| formula | space group | system | theory | remark | magnetic moment per atom [μB/atom] | experiment |
|---|---|---|---|---|---|---|
| rhombohedral CrZnSn₂O₆ (chromium zinc tin oxide) | No. 146 | - | HSE06 | - | 0.37 | - |
| monoclinic LaIrCo₂ intermetallic | No. 12 | - | optPBE-vdW | - | 0.46 | - |
| tetragonal Rh₂Cu₃ intermetallic | No. 139 | - | TASK | doubtful | 0.33 | - |
| tetragonal MgTiCu₂ intermetallic | No. 123 | - | SCAN | - | 0.13 | - |
| trigonal CoCu₂Ag₂ intermetallic | No. 156 | at 16 GPa | r2SCAN | - | 0.39 | - |
| tetragonal CaFe₂Al₃ intermetallic | No. 123 | - | HISS | - | 0.89 | - |
| trigonal HgMn₅S₂Te₄ | No. 156 | - | LDA | not the ground state | 2.04 | - |
| rhombohedral FeLaO₃ | - | at 7.5 GPa | HSE06 | - | 1.00 | FeLaO3 (orthorhombic perovskite, Pnma) at ambient pressure: saturation moment per atom = 0.0088 μB (single crystal, in a saturating field, weak ferromagnetic moment of canted antiferromagnet) |
| tetragonal VAu intermetallic | No. 129 | at 16 GPa | PBEsol | - | 0.15 | - |
| tetragonal LiFeBr₄ (lithium iron bromide) | No. 82 | - | HSE06 | - | 0.83 | - |
| orthorhombic Pt₂Co₅NiGe₄ (platinum cobalt nickel germanide) | No. 42 | - | r2SCAN | - | 0.42 | - |
| trigonal Fe₇Al₂ intermetallic | No. 164 | +1.2% biaxial strain in the (0001) plane | r2SCAN+rVV10 | - | 1.93 | - |
| monoclinic HfVI₆ (hafnium vanadium iodide) | No. 12 | - | LDA | - | 0.00 | - |
| rhombohedral AgCuF₆ (silver copper fluoride) | No. 148 | +2.4% biaxial strain in the (11-20) plane, other dimensions held | r2SCAN | - | 0.00 | - |
| tetragonal RhNi₂Co₃ intermetallic | No. 123 | - | WC | - | 1.19 | - |
| trigonal C₄CrHfSi₂ | No. 156 | - | rMS-RPBEl | - | 0.25 | - |